{"formula": "cubic Ba2LaAuO6", "sg": "Fm-3m, #225", "xc": "r2SCAN", "electron effective mass m* [m₀]": 0.46}